Computed values

compound & symmetry & system & method & remark & result & observed \\
\hline
SrGeF & - & (11$\bar{2}$0) surface slab, approximately 8 Å thick, indexed in the ordered unit cell, with Si on the outermost Ge sites & BLYP & - & ionization energy 2.56 eV & - \\
CaSn$_2$S$_4$ & Ama2, no. 40 & substitutional Bi impurity at the Sn site (4-fold site), 6.25% Bi-doped & r2SCAN & - & computed widest gap near the Fermi level 0.947 eV; computed gap between filled and empty levels 0.000 eV & - \\
RbMnO$_4$ & Pnma, no. 62 & (001)-oriented surface, 11.4 Å thin film & r2SCAN & - & electron affinity 5.31 eV & - \\
TaIr3Si2 & P4/mmm & - & rev-vdW-DF2 & - & density of states within about 0.4 eV of the Fermi level 0.492 states/eV per atom & - \\
CrFe3Co8 & Cm & - & PBEsol & doubtful & magnetic moment 1.18 μB per atom & - \\
NiBiAsO$_5$ & P$\bar{1}$, no. 2 & - & r2SCAN & - & lattice constant a 5.235 Å; lattice constant b 6.716 Å; lattice constant c 6.837 Å & - \\
W$_2$Fe$_3$Al$_2$ & R3m, no. 160 & substitutional Co impurity at the Fe site (site 3 of 3), sublattice concentration 1/12 & r2SCAN & doubtful & substitution energy -0.21 eV & - \\
Ti$_4$RuNi$_3$Si$_4$ & Pm, no. 6 & substitutional Bi impurity at the Si site (site 4 of 4), sublattice concentration 1/8 & HSE06 & - & substitution energy 2.31 eV & - \\
Co$_3$Ga$_2$Sn$_2$ & C2/m, no. 12 & - & PBEsol+DMFT & - & largest lasting moment of a d shell in the paramagnet 0.290 μB; largest instantaneous moment of a d shell 1.373 μB; mass enhancement of the quasiparticles 1.531 & - \\
WPtCu & P4/nmm, no. 129 & neutral Pt vacancy defect, 54-atom cell, μ$_i$ = μ$_i$(pure element) & r2SCAN & - & formation energy 2.70 eV & - \\
TiW$_2$Mn & F$\bar{4}$3m, no. 216 & (110)-oriented surface, 6.5 Å thin film & PBEsol & - & surface energy 3.20 J/m² & - \\
Zn2TiO4 & P4322 & S substituting for O (next to 1 Ti and 3 Zn), 1 in 16 & HSE06 & - & computed widest gap near the Fermi level 3.200 eV; computed gap between filled and empty levels 3.200 eV & undoped Zn2TiO4 (cubic inverse spinel, Fd-3m): optical gap = 3.44 eV (direct Tauc plot, phase assigned within multiphase powder, diffuse reflectance Tauc plot) \\
EuPtGe3 & I4mm & (100) surface, 8.9 Å film & HSE06 & - & computed band gap 0.00 eV & - \\
inverse Heusler Mn$_2$CoGe & F$\bar{4}$3m, no. 216 & substitutional Pt impurity at the Co site, sublattice concentration 1/8 & SOGGA & doubtful & density of states within about 0.4 eV of the Fermi level 0.757 states/eV per atom; spin polarisation near the Fermi level 66.53 %; net spin moment of the cell 25.01 μB; largest spin moment on one atom 2.718 μB & - \\
Zr$_6$N$_2$O & Pnnm, no. 58 & (001)-oriented surface, 14.6 Å thin film & PBEsol & - & surface energy 2.33 J/m² & - \\
Li$_2$MgZrSe$_2$S$_2$ & P2/m, no. 10 & - & PBEsol & - & longitudinal speed of sound in a polycrystal 4.959 km/s; transverse speed of sound in a polycrystal 2.917 km/s; elastic Debye temperature 362.5 K & - \\
Hf2ZrVN4 & R3m & - & PET-MAD-S 1.6 (machine-learned potential) & - & lowest optical phonon at the zone centre (negative if imaginary) 91.64 cm⁻¹ & - \\
Mg$_2$Zn$_2$Se$_3$Te & Cm, no. 8 & - & MACE-MPA-0 (machine-learned potential) & - & bulk modulus 47 GPa & - \\
M-type GdTaO$_4$ & C2/c, no. 15 & (110)-oriented surface, 9.6 Å thin film & r2SCAN & - & ionization energy 5.40 eV & - \\
In4Se3S & P2/m & - & r2SCAN+D3(BJ) & - & hole mass (harmonic mean over directions) 0.261 m_e & - \\
In$_3$Bi$_3$Se$_8$ & R$\bar{3}$m, no. 166 & substitutional Ge impurity at the Bi site, sublattice concentration 1/6 & LDA & - & density of states within about 0.4 eV of the Fermi level 0.208 states/eV per atom & - \\
BaSnNb$_2$O$_8$ & C2/m, no. 12 & - & HSE06 & - & volume 17.7 Å³ per atom & - \\
Ni$_6$Sn$_7$Bi & Pm, no. 6 & substitutional Pb impurity at the Sn site (site 5 of 7), sublattice concentration 1/14 & HSE06 & - & substitution energy 0.58 eV & - \\
Pt$_5$NiGeSi$_2$ & Amm2, no. 38 & (010)-oriented surface, 5.8 Å thin film & r2SCAN+rVV10 & doubtful: it includes the strain energy of another functional's geometry & surface energy 2.03 J/m² & - \\
MnAuAg & I4mm, no. 107 & (100)-oriented surface, 8.3 Å thin film & r2SCAN & doubtful: it includes the strain energy of another functional's geometry & surface energy 1.32 J/m² & - \\
YSc$_2$Cu & Cmcm, no. 63 & (110)-oriented surface, 12.7 Å thin film & HSE06 & - & density of states within about 0.2 eV of the Fermi level 0.711 states/eV per atom & - \\
Mo$_2$STe$_3$ & Pmn2$_1$, no. 31 & - & HSE06 & - & computed band gap 1.08 eV & - \\
Cr$_2$PdTe$_6$ & P$\bar{3}$1m, no. 162 & ultrathin sheet, number of layers: 1 & LDA & doubtful & work function 5.17 eV & - \\
monoclinic Li2IrI5Br & Cm, No. 8 & - & r2SCAN+D3(BJ) & - & volume 30.2 Å³ per atom & - \\
Ag3PSe4 & Pmn21 & V substituting for Ag (site 1 of 2), 16.7% V & HSE06 & - & computed widest gap near the Fermi level 0.598 eV; computed gap between filled and empty levels 0.598 eV & - \\
Zr3Ni8Al & Cm & neutral Ni vacancy (site 1 of 4), 36-atom cell, from the pure elements & r2SCAN & - & formation energy 1.75 eV & - \\
Ba$_3$Pt$_7$Ga$_2$ & C2/m, no. 12 & (100)-oriented surface, 9.2 Å thin film & HSE06 & - & work function 3.33 eV & - \\